DFT results

Y,Gd-codoped polar orthorhombic (Pca2_1) ZrO<sub>2</sub> with Y on 6.25% and Gd on 6.25% of the cation sites and compensating vacancies on 3.12% of the O sites, unstressed, one Zr<sub>28</sub>Y<sub>2</sub>Gd<sub>2</sub>O<sub>62</sub> special quasi-random structure, single-domain, long axis labelled 1, positive 3 along the polarization relative to the fluorite parent phase by DFT-HSE06 (remark: not checked against measurements; a more distorted form of the stress-free polar phase is lower) => elastic constant C11 321 GPa, elastic constant C22 369 GPa, elastic constant C33 383 GPa, elastic constant C23 132 GPa, elastic constant C13 106 GPa, elastic constant C12 130 GPa
beta-gallia, manganese-on-gallium substitution (Mn<sub>Ga</sub>), global-minimum configuration found for each charge state by DFT-HSE06 (remark: not checked against measurements) => relaxation volume (charge +1, Fermi level at the valence band top) -3.0 Å³, relaxation volume (charge +1, Fermi level at the conduction band bottom) 4.4 Å³
clean Ga-adatom GaN(0001)-(2×2) surface, reaction GaCl3(g) → GaCl2* + Cl* (dissociative adsorption; GaCl2 goes to the Ga adatom and Cl to the Ga rest atom) at an adatom and the nearest rest atom (bare Ga and bare Ga), surface supercell of 1.05 nm² by r²SCAN+rVV10 (remark: not checked against measurements) => adsorption energy before reaction (negative if bound) -3.18 eV, reaction energy (from the separated reactants to the product) -3.59 eV
monoclinic HfO<sub>2</sub>(001) slab supported on non-crystalline SiO<sub>2</sub>, O atom (bonded to 2 Si at 1.61 to 1.62 Å with an angle of 129°; 4.8 Å from the defect's centre; 6.1 Å into the amorphous SiO2 from the interface) at interstitial H (charge -1; 5.2 Å into the amorphous SiO2 from the interface) in a stack by HSE06 ΔSCF (remark: atoms' shifts narrowly missed their lab check; one small model of the interface) => core-level O 1s binding-energy shift (relative to the same atom without the defect) -0.54 eV